Simulation summary

compound; space group; theory; result
SnAcRbSe3; P21/m; r²SCAN+rVV10; "average QTAIM charge of Rb 0.82 e; average QTAIM charge of Ac 1.99 e; average QTAIM charge of Sn 0.72 e; average QTAIM charge of Se -1.17 e"
Al4Cu3Rh; P4/mmm; r²SCAN; "average QTAIM charge of Rh -2.42 e; average QTAIM charge of Cu -1.44 e; average QTAIM charge of Al 1.68 e"
Ta3MoMn8; P3m1; r²SCAN; "average QTAIM charge of Ta 0.65 e; average QTAIM charge of Mo -0.08 e; average QTAIM charge of Mn -0.23 e"
NpLa2Na3S6; C2/m; r²SCAN+rVV10; "average QTAIM charge of Na 0.86 e; average QTAIM charge of La 1.90 e; average QTAIM charge of Np 1.88 e; average QTAIM charge of S -1.38 e"
Zn2AuGd; Cmcm; r²SCAN; "average QTAIM charge of Gd 1.55 e; average QTAIM charge of Au -1.33 e; average QTAIM charge of Zn -0.11 e"
A-site-ordered perovskite Fe4Cu3DyO12; -; r²SCAN+U; "average QTAIM charge of Dy 2.22 e; average QTAIM charge of Cu 1.27 e; average QTAIM charge of Fe 1.93 e; average QTAIM charge of O -1.15 e"
C13H9BCl3N; P-1; r²SCAN+rVV10; "average QTAIM charge of C 0.06 e; average QTAIM charge of H 0.09 e; average QTAIM charge of B 2.10 e; average QTAIM charge of N -1.51 e; average QTAIM charge of Cl -0.72 e"
Pt8Zn2As; P4/mmm; r²SCAN; "average QTAIM charge of Pt -0.26 e; average QTAIM charge of Zn 0.83 e; average QTAIM charge of As 0.41 e"
MnNi4Li5O10; P-1; r²SCAN+U; "average QTAIM charge of Li 0.90 e; average QTAIM charge of Ni 1.39 e; average QTAIM charge of Mn 1.98 e; average QTAIM charge of O -1.21 e"
AgPt3Ca4; Pmm2; r²SCAN; "average QTAIM charge of Ca 1.38 e; average QTAIM charge of Pt -1.52 e; average QTAIM charge of Ag -0.94 e"
In4PdIrBa2; Amm2; r²SCAN; "average QTAIM charge of Ba 1.21 e; average QTAIM charge of Ir -1.42 e; average QTAIM charge of Pd -1.01 e; average QTAIM charge of In 0.00 e"
AuRh5Y6; Cmmm; r²SCAN; "average QTAIM charge of Y 1.63 e; average QTAIM charge of Rh -1.64 e; average QTAIM charge of Au -1.58 e"
Al9Co3Y2; C2/c; r²SCAN; "average QTAIM charge of Y 1.47 e; average QTAIM charge of Co -3.49 e; average QTAIM charge of Al 0.84 e"
Ga4PtRh7; P-1; r²SCAN; "average QTAIM charge of Rh -0.30 e; average QTAIM charge of Pt -0.51 e; average QTAIM charge of Ga 0.65 e"
Al4Pd2SrBa; Amm2; r²SCAN; "average QTAIM charge of Ba 1.16 e; average QTAIM charge of Sr 1.36 e; average QTAIM charge of Pd -2.93 e; average QTAIM charge of Al 0.84 e"
Sn3Pt2NiCeLa2; Amm2; r²SCAN; "average QTAIM charge of La 1.49 e; average QTAIM charge of Ce 1.48 e; average QTAIM charge of Ni -0.61 e; average QTAIM charge of Pt -1.55 e; average QTAIM charge of Sn -0.26 e"
BiGa2In9; P4/mmm; r²SCAN; "average QTAIM charge of In 0.06 e; average QTAIM charge of Ga -0.12 e; average QTAIM charge of Bi -0.28 e"
BiAgF5; C2/c; r²SCAN; "average QTAIM charge of Ag 1.27 e; average QTAIM charge of Bi 2.31 e; average QTAIM charge of F -0.72 e"
Sn2Y6SbSe3; C2/m; r²SCAN+rVV10; "average QTAIM charge of Y 1.71 e; average QTAIM charge of Sn -1.94 e; average QTAIM charge of Sb -1.80 e; average QTAIM charge of Se -1.53 e"
C8H6BrN3O; P-1; r²SCAN+rVV10; "average QTAIM charge of C 0.14 e; average QTAIM charge of H 0.10 e; average QTAIM charge of O -1.18 e; average QTAIM charge of N -0.16 e; average QTAIM charge of Br -0.07 e"
C13H13BrO4S; P-1; r²SCAN+rVV10; "average QTAIM charge of C 0.20 e; average QTAIM charge of H 0.08 e; average QTAIM charge of O -1.22 e; average QTAIM charge of S 1.37 e; average QTAIM charge of Br -0.10 e"
Ir4La3P4; Immm; r²SCAN; "average QTAIM charge of La 1.61 e; average QTAIM charge of Ir -0.71 e; average QTAIM charge of P -0.50 e"
Y2Pt3Ga5; Cmc21; r²SCAN; "average QTAIM charge of Y 1.74 e; average QTAIM charge of Pt -1.61 e; average QTAIM charge of Ga 0.27 e"
AlCo2ScY; Imm2; r²SCAN; "average QTAIM charge of Y 1.49 e; average QTAIM charge of Sc 1.47 e; average QTAIM charge of Co -1.71 e; average QTAIM charge of Al 0.47 e"
NiRuAs4; P2/m; r²SCAN; "average QTAIM charge of Ni 0.13 e; average QTAIM charge of Ru 0.04 e; average QTAIM charge of As -0.04 e"
Al5PtY; P4/mmm; r²SCAN; "average QTAIM charge of Y 1.31 e; average QTAIM charge of Pt -4.62 e; average QTAIM charge of Al 0.66 e"
ZrHf2O; Pnna; r²SCAN; "average QTAIM charge of Hf 0.36 e; average QTAIM charge of Zr 0.79 e; average QTAIM charge of O -1.51 e"
Mg3Cr2O8; C2221; r²SCAN+U; "average QTAIM charge of Mg 1.76 e; average QTAIM charge of Cr 2.14 e; average QTAIM charge of O -1.20 e"
Zn11Sc; I41/amd; r²SCAN; "average QTAIM charge of Sc 1.54 e; average QTAIM charge of Zn -0.14 e"
Ti3AlN2; P63/mmc; r²SCAN; "average QTAIM charge of Al -0.83 e; average QTAIM charge of Ti 1.51 e; average QTAIM charge of N -1.84 e"
TaAu3; P-6m2; r²SCAN; "average QTAIM charge of Ta 0.93 e; average QTAIM charge of Au -0.31 e"
EuTc(PO4)2; C2/m; r²SCAN; "average QTAIM charge of Eu 1.93 e; average QTAIM charge of Tc 2.15 e; average QTAIM charge of P 3.88 e; average QTAIM charge of O -1.48 e"